Task: estimate the HSE result for Li2Cu3Ni3 (Fmmm, no. 69).
Answer: E_form 0.07 eV/atom